DFT results

According to HISS, a Na atom occupying a Ta lattice site (Na_Ta) in tantalum(IV) sulfide (R-3m) (on 1 of 8 sublattice sites) has an electronic density of states near the Fermi level (within about 0.4 eV) of 0.264 states/eV per atom. At the HSE06 level, a Ti atom occupying a Mn lattice site (Ti_Mn) in IrMnZr (C2/m) (on 1 of 12 sublattice sites) shows an electronic density of states near the Fermi level (within about 0.4 eV) of 0.604 states/eV per atom, a degree of spin polarisation around EF of -0.37 % and a maximum local spin moment of 3.740 μ_B. At the r2SCAN level, InWO4 (P21/c) shows an electronic density of states near the Fermi level (within about 0.4 eV) of 0.391 states/eV per atom. According to PBEsol, Al5Fe3 (P4/mmm) has an electronic density of states near the Fermi level (within about 0.4 eV) of 0.776 states/eV per atom. At the r2SCAN level, a Ta atom occupying a Nb lattice site (Ta_Nb) in Mn3Nb2Ge (R-3m) (6.25% Ta-doped) shows an electronic density of states near the Fermi level (within about 0.4 eV) of 0.784 states/eV per atom, a degree of spin polarisation around EF of 2.66 %, a total magnetic moment per cell of 38.33 μ_B and a maximum local spin moment of 2.213 μ_B. According to PBEsol, Pt4Bi3SbAs4 (R3) has an electronic density of states near the Fermi level (within about 0.4 eV) of 0.227 states/eV per atom and a mixing enthalpy with respect to P213 PtSbAs and P213 PtBiAs of 5.221 meV per atom. According to HSE06, IrMg2Si2 (P4/mbm) has an electronic density of states near the Fermi level (within about 0.4 eV) of 0.134 states/eV per atom. According to HSE06, a neutral Cu vacancy (V_Cu) (next to 3 Al and 9 Cu) in AlCu2Ni (Cm) (calculated in a cell of 36 atoms) has an electronic density of states near the Fermi level (within about 0.4 eV) of 0.307 states/eV per atom. At the HSE12s level, a P atom occupying an As lattice site (P_As) (5-fold site) in Pd4La2GeAs3 (C222) (on 1 of 9 sublattice sites) shows an electronic density of states near the Fermi level (within about 0.4 eV) of 0.336 states/eV per atom. At the PBEsol level, MgCo2P2 (Fmmm) shows an electronic density of states near the Fermi level (within about 0.4 eV) of 0.554 states/eV per atom, an arithmetic mean of the Voigt and Reuss shear moduli of 76.09 GPa, a Young's modulus E in the Hill approximation of 198.1 GPa, a Poisson's ratio from the Hill-averaged bulk and shear moduli of 0.302, a polycrystalline longitudinal sound velocity of 7.023 km s⁻¹ and a polycrystalline shear wave velocity of 3.741 km s⁻¹. At the PBEsol level, a neutral native C interstitial (C_i) in PtTi3C2 (P63/mmc) (calculated in a cell of 48 atoms) shows an electronic density of states near the Fermi level (within about 0.4 eV) of 0.505 states/eV per atom. According to r2SCAN, a Nb atom occupying a Mo lattice site (Nb_Mo) in MoV3 (Fm-3m) (on 1 of 8 sublattice sites) has an electronic density of states near the Fermi level (within about 0.4 eV) of 1.390 states/eV per atom. According to PBEsol, Pt10GeSi4 (C2/m) has an electronic density of states near the Fermi level (within about 0.4 eV) of 0.263 states/eV per atom, an arithmetic mean of the Voigt and Reuss shear moduli of 73.52 GPa, a Young's modulus E in the Hill approximation of 198.9 GPa and a Poisson's ratio from the Hill-averaged bulk and shear moduli of 0.353. According to r2SCAN+SOC, a neutral native Sr interstitial (Sr_i) in ZnIr2Sr (R-3m) (calculated in a cell of 32 atoms) has an electronic density of states near the Fermi level (within about 0.4 eV) of 0.658 states/eV per atom. According to HSE06, SnZn2Ru4Ge (P4/mmm) has an electronic density of states near the Fermi level (within about 0.4 eV) of 0.700 states/eV per atom. At the r2SCAN level, an Au atom occupying an Ag lattice site (Au_Ag) in Zn4Cu5Ag (P4/mmm) (on 1 of 4 sublattice sites) (remark: doubtful) shows an electronic density of states near the Fermi level (within about 0.4 eV) of 0.226 states/eV per atom.